We ran HSE06 hybrid DFT on spinel ZnGa2O4 in Fd-3m, #227 and found that its magnetic moment is 0.00 μB per atom.

When ordered Mg0.25Zn0.75S in I-42m, #121 is calculated with HSE06 hybrid DFT, the magnetic moment is 0.00 μB per atom.

When La3AlO in Pm-3m, #221 is calculated with r2SCAN+rVV10, the magnetic moment is 0.00 μB per atom.

When Ru3Os in P63/mmc, #194 is calculated with DFT (PBEsol), the magnetic moment is 0.00 μB per atom.

When Zr6CoAs2 in P-62m, #189 is calculated with r2SCAN meta-GGA, the magnetic moment is 0.00 μB per atom.

When La2Ti2O7 in Cmc21, #36 is calculated with r2SCAN+rVV10, the magnetic moment is 0.00 μB per atom.

We ran r2SCAN meta-GGA on CuGa2AsSe2 in I-4m2, #119 and found that its magnetic moment is 0.00 μB per atom.

We ran r2SCAN meta-GGA on B20 CoGe (remark: the magnetic order is undecided) and found that its magnetic moment is 0.00 μB per atom.

When Tl2Ba3O6 in I4/mmm, #139 is calculated with r2SCAN meta-GGA, the magnetic moment is 0.00 μB per atom.

When Rb4SnS4 in P-43n is calculated with HSE06 hybrid DFT, the magnetic moment is 0.00 μB per atom.

We ran HSE06 hybrid DFT on Zn3Al2Se6 in R3, #146 and found that its magnetic moment is 0.00 μB per atom.

We ran HSE06 hybrid DFT on Bi3AsSe3 in R3m, #160 and found that its magnetic moment is 0.00 μB per atom.

We ran revTPSS on Ta3Ru4Cu in Pmmm, #47 and found that its magnetic moment is 0.00 μB per atom.

When ScNi2B2C in I4/mmm, #139 is calculated with r2SCAN meta-GGA, the magnetic moment is 0.00 μB per atom.

We ran r2SCAN meta-GGA on Pt3Ag5 in R-3m and found that its magnetic moment is 0.00 μB per atom.

We ran r2SCAN meta-GGA on NdNi2Sb2 in P4/nmm, #129 (remark: 4f moments left out) and found that its magnetic moment is 0.00 μB per atom.

We ran r2SCAN+rVV10 on AgZn2InS4 in I-42m and found that its magnetic moment is 0.00 μB per atom.

We ran r2SCAN meta-GGA on AlGeAs in R3m and found that its magnetic moment is 0.00 μB per atom.

We ran r2SCAN+D4 on MoO3-II and found that its magnetic moment is 0.00 μB per atom.

We ran HSE06 hybrid DFT on Ba3AsP2 in P-62m, #189 and found that its magnetic moment is 0.00 μB per atom.

When CuIn3P2S2 in P-4m2, #115 is calculated with HSE06 hybrid DFT, the magnetic moment is 0.00 μB per atom.

We ran r2SCAN meta-GGA on Ce2ZnBi4 in P-4m2, #115 (remark: the magnetic order is undecided) and found that its magnetic moment is 0.00 μB per atom.

When Sc6Se5 in P-3m1, #164 is calculated with r2SCAN meta-GGA (remark: the magnetic order is undecided), the magnetic moment is 0.00 μB per atom.

We ran r2SCAN+U on Co2P2O7 in P21/c, #14 and found that its magnetic moment is 0.00 μB per atom.